Computed values

Formula; System; Theory; Remark; Change in adsorption energy from the clean surface (positive if weaker) [eV]
CH₃ adsorbed on Ru(0001) in the presence of 1.3 preadsorbed ethylbenzene molecules per nm²; 1.59 nm² cell, PhEt: ethylbenzene; RPBE//rev-vdW-DF2; "the same calculation in rev-vdW-DF2 missed its lab check on clean surfaces; the clean surface's cell may differ in width"; 0.18
atomic Cu adsorbed on Al-terminated θ-CuAl2(001) precovered with 10.9 Al per nm²; 1.46 nm² cell; rev-vdW-DF2; "this method missed its lab check on clean surfaces; the surface itself rearranges"; -0.81
MoO₂Br₂ on H-precovered Mo(321) (10.8 H/nm²); 1.11 nm² of surface per periodic cell; rev-vdW-DF2; "this method missed its lab check on clean surfaces; it may split as it lands; a ligand has nearly left the adsorbed molecule; an adsorbed state may be short-lived"; 1.45
Al(CH3)3 adsorbed on Al/Ni-terminated NiAl(110) precovered with 3.2 CH2CHCH2 per nm²; 0.94 nm² cell; rev-vdW-DF2; "this method missed its lab check on clean surfaces; it binds differently on the clean surface"; 0.30
BH₃ on F-precovered Ir(111) (13.6 F/nm²); 1.03 nm² of surface per periodic cell; optB88-vdW//rev-vdW-DF2; "the same calculation in rev-vdW-DF2 missed its lab check on clean surfaces; it binds differently on the clean surface"; 2.25
SiCl₃ on Si-terminated tetragonal MoSi₂(112) with 7.3 preadsorbed N atoms per nm²; 1.24 nm² of surface per periodic cell; optB88-vdW//rev-vdW-DF2; "the same calculation in rev-vdW-DF2 missed its lab check on clean surfaces; the surface itself rearranges; the layer rearranges into a lower form than its reference; an adsorbed state may be short-lived; may include a further rebuilding of the surface"; 0.38
Al(C2H5)3 adsorbed on Al-terminated RuAl(100) precovered with 2.5 acac per nm²; 1.61 nm² cell, acac: acetylacetonate; RPBE//rev-vdW-DF2; "the same calculation in rev-vdW-DF2 missed its lab check on clean surfaces; the clean surface's cell may differ in width"; 1.79
adsorbed atomic N on Si-terminated CoSi₂(111) precovered with SiCl at 5.4 × 10¹⁴ cm⁻²; 1.12 nm² of surface per periodic cell; r2SCAN+rVV10//rev-vdW-DF2; "the same calculation in rev-vdW-DF2 missed its lab check on clean surfaces; the surface itself rearranges"; 0.74
Co(Me-amd)2 adsorbed on Co/Si-terminated CoSi(100) precovered with 6.4 Cl per nm²; 1.56 nm² cell, Me-amd: N,N'-dimethylacetamidinate; rev-vdW-DF2; "this method missed its lab check on clean surfaces; it binds differently on the clean surface"; 2.30
HCl on I-precovered Rh(111) (6.0 I/nm²); 1.01 nm² of surface per periodic cell; optB88-vdW//rev-vdW-DF2; "the same calculation in rev-vdW-DF2 missed its lab check on clean surfaces; it binds differently on the clean surface"; -0.11
SiH₂I₂/NiSi(111) adsorption system (Ni/Si-terminated, precovered with 2.6 Si atoms nm⁻²); 1.16 nm² of surface per periodic cell; optB88-vdW//rev-vdW-DF2; "the same calculation in rev-vdW-DF2 missed its lab check on clean surfaces; an adsorbed state may be short-lived; it binds differently on the clean surface"; 0.03
adsorbed Ir(CH₂CHCH₂)₃ on IrAl(110) (mixed Al/Ir termination, CH₂CHCH₂ precoverage 2.8 nm⁻²); 1.79 nm² of surface per periodic cell; rev-vdW-DF2; "this method missed its lab check on clean surfaces; it binds differently on the clean surface"; 0.10
Ta((CH3)3CN)(N(CH3)2)3 adsorbed on Al-terminated Al3Ta(110) precovered with 15.1 H per nm²; 1.86 nm² of surface per periodic cell; r2SCAN+rVV10//rev-vdW-DF2; "the same calculation in rev-vdW-DF2 missed its lab check on clean surfaces; it binds differently on the clean surface"; 1.59